Calculated properties

formula & symmetry & system & method & remark & result \\
\hline
SnPdNiIn & #156 & at the lattice parameters of AgNiPdSn & revPBE & - & N(E) within ~0.2 eV of EF 0.654 states/eV per atom; Fermi-surface average of vF 4.438 10⁵ m/s \\
Cr4MgCaO8 & #59 & - & r2SCAN meta-GGA & - & largest single-site spin moment (m_max) 2.840 μB \\
GeSi2N4 & #6 & +2.4% biaxial strain parallel to (100) & PET-OMAD-S (machine-learned potential) & - & E_strain 15.35 meV per atom; average in-plane stress (σxx + σyy)/2 (tensile > 0) 8.991 GPa \\
ScGe2SbTe5 & P3m1 & - & revTPSS & doubtful & me* 0.57 m0 \\
Zr2SrBaO6 & #123 & -1% biaxial strain parallel to (001) & rigid-ion Morse (force field) & - & E_strain 4.117 meV per atom; average in-plane stress (σxx + σyy)/2 (tensile > 0) -4.652 GPa \\
WVS2Se2 & #187 & at the lattice parameters of TaWS2Se2 & PBE+D3(BJ) & - & N(E) within ~0.2 eV of EF 0.177 states/eV per atom; near-EF spin polarization -24.77 %; largest single-site spin moment (m_max) 0.897 μB \\
InScTe2H2 & #25 & - & DFT (PBEsol) & - & ΔHf -0.4 eV per atom \\
TiSnPb2O6 & #123 & - & DFT (PBE) & - & ΔHf -1.8 eV per atom \\
AlScYN3 & #44 & +3.6% biaxial strain parallel to (001) & r2SCAN meta-GGA & - & d_max from Sc to its first coordination shell 2.421 Å; out-of-plane strain normal to (001) -1.413 % \\
Ga2SeS & - & sheet & r2SCAN meta-GGA & doubtful & hole effective mass mh* harmonically averaged over directions 2.696 m0 \\
Ti3P-type Ta3Si & - & [001] axis strained uniaxially by -1.6% & r2SCAN meta-GGA & - & mean transverse strain ε_trans 0.476 % \\
AlAuTe2 & #166 & - & DFT (PBE) & - & cell length a 4.115 Å; c-axis lattice parameter 20.12 Å; mass density 8.087 g/cc; ⟨dNN⟩ 2.889 Å \\